## amorphous mixed oxide of indium, gallium and zinc in the atomic proportions 1:1:2, In atom (bonded to 6 O; 2.63 Å from the defect) at interstitial H (charge -1; as a hydroxyl; nearest metals Zn at 2.4 Å, In at 2.6 Å, In at 2.7 Å, Ga at 2.9 Å and Zn at 2.9 Å)
DFT-r2SCAN results
remark: such values missed their lab check, which had only other elements; a learned potential made the glass; it may ionize in a larger cell; metals trap two of the electrons, and in HSE06 such forms are almost never as stable as charge +1; includes a lasting rearrangement of the glass; the sign means little, as η is near 1
C_Q (e²qQ/h) of ¹¹⁵In: -253 MHz
asymmetry η_Q of the quadrupole coupling tensor: 0.90

## monoclinic hafnium dioxide (P2₁/c, no. 14), Y–H complex (Y_Hf–Hᵢ), net magnetization 0 μB (q = 0), 1 μB (q = -1)
DFT-HSE06 results
remark: one charge is never the lowest (negative U); such values missed their lab check
relaxation energy in charge state 0, from the equilibrium geometry of charge state -1: 1.02 eV
electron–phonon coupling strength (Huang–Rhys factor) in charge state 0, from the geometry of charge state -1: 26
effective phonon energy ħΩ in charge state 0, along the 0/-1 configuration coordinate: 33 meV
effective phonon energy ħΩ in charge state -1, along the 0/-1 configuration coordinate: 29 meV

## amorphous In-Ga-Zn oxide (In:Ga:Zn = 1:3:6), H atom (neighbours Zn at 1.68 Å (which has 3 O), Zn at 1.72 Å (4 O); nearest O at 2.66 and 2.70 Å) at interstitial H (charge -1; as H on metal; nearest metals Zn at 1.7 Å, Zn at 1.7 Å, Zn at 3.1 Å, Zn at 3.1 Å and Zn at 3.3 Å)
LAK on r²SCAN geometries results
remark: such values missed their lab check, which had only other elements; a learned potential made the glass; usually not the lowest form at this charge; the sign means little, as η is near 1
C_Q(²H): 0.041 MHz
asymmetry η_Q of the quadrupole coupling tensor: 0.98

## bare Co(0001) slab, surface Co atom (bonded to 9 Co, and to Cl of the adsorbate; level with the adsorbate-free surface's top heavy atom; one of 9 alike) beside the adsorbed product of the step MoCl3* → MoCl2* + Cl* (earlier: MoCl5 dissociates at its bond to Cl, then the fragment gives Cl to the face), areal coverage of 1.19 per square nanometer
PBEsol ΔSCF on r²SCAN+rVV10 geometries results
remark: its lab check passed, but had no case like this; the product may have lower forms; about the mean of a spin-split line
Co 2p3/2 BE shift from the substrate signal: -0.24 eV

## F/AlN(0001) at θ = 0.75 F per surface Al, C atom (bonded to O, and to Al of the surface) of intact adsorbed CO, areal coverage of 1.00 per square nanometer
PBEsol ΔSCF on r²SCAN+rVV10 geometries results
remark: not checked against measurements; the slab has an unscreened polarization field; a bond of the surface opens; less sure, as electrons probably drifted into a level that the hole pulls down
C 1s binding energy shift relative to C bonded to O in gas-phase CO: -1.25 eV

## diamond (Fd-3m) with Sb on 1.56% of the C sites (2.8×10²¹ cm⁻³), periodic array of neutral dopants, at the undoped r2SCAN lattice
DFT-r2SCAN results
mean stress-free linear lattice strain: 1.713 %
dopant lattice expansion coefficient β = (Δa/a)/N: 6.18 Å3

## SiH₃CH₃* → SiH₂CH₃* + H* step on Si-terminated CoSi₂(111) at a PF₃ precoverage of 1.8 nm⁻², supercell area of 1.12 nm²
RPBE//rev-vdW-DF2 results
remark: any barrier to entering the layer is left out
E_a,app (from the gas-phase reactant): 0.83 eV

## single SnS₂ sheet placed on a single polar sheet of CuGaP₂Se₆, √3×√3/1×1 supercell, twist angle 30°, polar layer strained to match, its polarization pointing toward SnS₂, which is on its Cu side
rev-vdW-DF2 with spin-orbit coupling results
remark: not checked against measurements
calculated electronic band gap: 0.39 eV

## gallium(III) phosphide (GaP), Sb at the Ga position (SbGa), net magnetization 0 μB (q = +2), 1 μB (q = +1)
DD-r²SCAN results
remark: such values missed their lab check
relaxation energy in charge state +2, from the equilibrium geometry of charge state +1: 0.28 eV
electron–phonon coupling strength (Huang–Rhys factor) in charge state +2, from the geometry of charge state +1: 10
effective phonon energy ħΩ in charge state +2, along the +2/+1 configuration coordinate: 26 meV
relaxation energy in charge state +1, from the equilibrium geometry of charge state +2: 0.27 eV
electron–phonon coupling strength (Huang–Rhys factor) in charge state +1, from the geometry of charge state +2: 10
effective phonon energy ħΩ in charge state +1, along the +2/+1 configuration coordinate: 25 meV

## unpassivated Ge(100) reconstructed into asymmetric dimers with p(2×2) periodicity, band of the skeletal bend at N bonded to two C and Ge (mixed with the Ge-N stretch of N bonded to two C and Ge; motion of the slab's own bonds; one mode per cell) at the reacting site after the step SiMe3(NMe2) → SiMe3* + NMe2*, 1.3 nm² surface cell
r²SCAN+rVV10 results
remark: the product may have lower forms
contribution of the assigned motion to the band: 35 %

## fluorinated anatase TiO₂(101) bearing F at 5.2 terminal and 5.2 bridging sites per nm², Si atom (in H2ISi; bonded to 2 H and I, and to F of the surface) of reacted SiH2I2 (split into FH2ISi (with F from the slab, with no bond to the surface) and I (on Ti)), areal coverage of 0.86 per square nanometer
PBEsol ΔSCF on r²SCAN+rVV10 geometries results
remark: its lab check passed, but had no case like this; other products may be lower
binding energy E_b of the silicon 2p3/2 level with respect to the vacuum level of the surface without adsorbates (calibrated to one measured line): 107.93 eV

## gas-phase conversion of SiH₂ClNH₂ to SiH₂(NH₂)₂ via protonolysis by NH₃ with release of HCl
r²SCAN-D4//ωB97X-D3(BJ) results
reaction enthalpy ΔH_r (298 K): 45.9 kJ/mol

## zinc-blende silicon carbide, Ni at the Si position (NiSi), 3C polytype, charge 0, spin 1, about Cs symmetry, nucleus: Si with 4 C at 1.88 to 1.90 Å, 3.1 Å from the atom with the most spin, mean of 2 alike
DD-PBE0 on HSE06 geometries results
remark: the isotropic part lacks core polarization
isotropic hyperfine constant a(²⁹Si): -6.45 MHz
axial component b of the ²⁹Si hyperfine tensor (A∥ = a + 2b): -0.62 MHz

## LaNiO₃(001)/Pca2_1-Hf₀.₅Zr₀.₅O₂(001)/LaNiO₃(001) heterostructure in short circuit with NiO₂ electrode termination at both interfaces, 8 cation planes thick, ordered alloy, cubic perovskite LaNiO3 strained to fit the film, abrupt single-domain model, polarization counted from cubic fluorite
PBEsol with a finer k-mesh on r²SCAN+rVV10 geometries results
remark: the same calculation in HSE06 missed its lab check; the electrode is strained by up to 6.2%; an electrode reconstructed; a band edge is near the Fermi level in r2SCAN+rVV10, so carriers may spill into the film
hole barrier height for polarization directed away from the interface: 0.15 eV
φ_Bp at the interface where P points from the film into the electrode: 0.16 eV

## amorphous Y₂Si₂O₇ with one added Mo atom, total charge +2, sample mean over the set of cells
HSE06 on r²SCAN geometries results
remark: not checked against measurements; a learned potential made the glass; a lower path may be missing
E_m for migration 10 Å away from the lowest-energy site: 3.32 eV

## anatase-phase TiO₂ in which 1 In and 1 V replace Ti atoms in a cell of 16 formula units, space group P1, fully optimized lattice, most stable atomic arrangement found
r²SCAN+rVV10 results
remark: not checked against measurements
maximum oxygen offset with respect to its site in the ideal structure: 0.38 Å